Computed values

Crystal  Space group  Case  lab value  Functional  Remark  Result
Bi2Sb2Se3Te3(010)  C2/m, #12  4.2-Å-thick slab  -  MACE-MPA-0 (machine-learned potential)  -  surface energy σ 0.20 J/m2
Pt(001)  -  17.9-Å-thick slab  Pt (Fm-3m): mean surface energy = 2.28 J/m² (solid at melting point)  PBE  -  surface energy σ 1.88 J/m2
Ta2Co  I4/mcm, #140  -  -  PBE  -  ΔHf -0.25 eV/atom
rock-salt ScN  Fm-3m  (001) surface, 18.1 Å film  -  PBE+D2  -  vacuum work function 3.60 eV
As4Se3S3  -  sheet  -  r²SCAN  doubtful  IP 6.04 eV
SrSi2  -  (001) film, about 8 Å thick, with Ga for the outermost Si  -  PBEsol  -  vacuum work function 3.17 eV
SnGe3O8  C2  -  -  PBE+D3  -  theoretical band gap Eg 2.84 eV
YGa2  P6/mmm, #191  neutral gallium antisite on the yttrium site, Ga-rich limit, 24-atom supercell  -  r²SCAN  -  E_form 1.66 eV
HfZrN2  P-3m1, #164  neutral vacant nitrogen site (next to 6 Hf), pure-element reservoirs, 32-atom supercell  -  SevenNet-l3i5 (machine-learned potential)  -  E_form 3.06 eV
In3La3TlGa2  P3, #143  substitutional lead impurity at the gallium site (next to 3 In and 6 La), site fraction 1/6  -  r²SCAN  -  electronic density of states near the Fermi level (within about 0.4 eV) 0.531 states/eV per atom
HgSbS2Cl  Pnma, #62  -  -  PBE0@PBE  -  theoretical band gap Eg 2.55 eV
B2NP  R3m, #160  substitutional germanium impurity at the boron site (next to 1 N), site fraction 1/26  -  LDA  doubtful: it includes the strain energy of another functional's geometry  substitution energy 5.57 eV